Computed values

ScPt5Ge (P4/mmm), (001) surface by r²SCAN => work function 5.11 eV
UMoC2 (Pnma, No. 62), (102) surface by r²SCAN => work function 3.05 eV
ZrCoP (Pnma, No. 62), (112) surface, NM calculation by PBEsol => work function 4.00 eV
Hf3Zr6N (Cmc2_1, No. 36), (010) surface by r²SCAN => work function 3.47 eV
NbSn (P213), (100) surface by r²SCAN => work function 4.12 eV
ScTi2Sn (Cmcm, No. 63), (001) surface by r2SCAN+rVV10 => work function 3.93 eV
LaNi2GeSb (P4/nmm, No. 129), (201) surface, NM calculation by r²SCAN => work function 3.49 eV
Sc5AsS4 (Immm, No. 71), (105) surface by r²SCAN => work function 2.90 eV
Ta2Ni7 (C2/m), (11-1) surface, no spin by r²SCAN => work function 4.51 eV
SmMn6Sn6 (P6/mmm, No. 191), (10-11) surface by RPBE => work function 4.22 eV
GdNi5 (P6/mmm), (11-20) surface by r²SCAN => work function 4.04 eV
Pd2AuBi (Fm-3m), (210) surface by r2SCAN+rVV10 => work function 4.63 eV
Ca2Pd6Sb (Fm-3m), (331) surface by r²SCAN => work function 4.08 eV
Sr2CuGeSi2 (Fmmm, No. 69), (110) surface by PBEsol => work function 3.39 eV
tetragonal Nb5Ge3, (112) surface by r²SCAN => work function 3.77 eV
La3TeS2 (P-3m1, No. 164), (10-13) surface by r²SCAN => work function 2.67 eV